First-principles data

GaPtMn in P63/mmc (+1% strain applied along the [1-100] axis) was studied in PET-OMat-S (machine-learned potential), where its energy difference ΔE with respect to the unstrained lattice equals 0.540 meV atom⁻¹ and its uniaxial stress σ (positive in tension) equals 1.165 GPa.
Within PBEsol, TiZrBa2O6 in Fm-3m is found to have a calculated minimum direct band gap of 2.363 eV.
AgP2VSe6 in C2 was studied in rev-vdW-DF2, where its enthalpy of formation equals -0.23 eV per atom.
Within GW (G0W0 from PBE), HfSiO4 in F-43m is found to have a calculated E_gap of 6.92 eV. In experiments on HfSiO4 (amorphous), the band gap is 6.0 eV.
TiCuRbN2 in P-4m2 was studied in LDA, where its calculated E_gap equals 0.69 eV.
Zn4MgO5 in Cm was studied in PBE, where its volume equals 12.3 Å³/atom.
SnGe2SiO8 in Pmm2 was studied in r2SCAN, where its orientationally averaged effective hole mass (harmonic average) equals 1.389 m_0 and its relative energy vs. Imm2 ordering equals 2.040 meV atom⁻¹.
Within PBE, In2CO in P4/mmm (under biaxial strain of +1% in the (001) plane) is found to have a density of states within about 0.2 eV of the Fermi energy of 0.159 states/eV per atom, a mean carrier speed at the Fermi energy of 7.663 10⁵ m/s, an energy difference ΔE with respect to the unstrained lattice of 1.620 meV atom⁻¹ and a half-trace of the in-plane stress tensor (compression negative) of 2.102 GPa.
Within GFN1-xTB (tight binding), 4H-Ge (under biaxial strain of -2% in the (0001) plane) is found to have a lowest zone-center optical phonon frequency (negative if imaginary) of 39.90 cm^-1.
A free-standing 2D crystal of MgGeSe2 was studied in PBEsol (remark: doubtful), where its ionization energy equals 6.63 eV.
Sc2MgGeO6 in P4/mmm was studied in PBEsol (remark: doubtful), where its orientationally averaged effective hole mass (harmonic average) equals 1.002 m_0.
Within r2SCAN, FePS3 in C2/m (+2.4% biaxial strain in the (001) plane, other dimensions held) (remark: not the ground state) is found to have a calculated E_gap of 0.90 eV.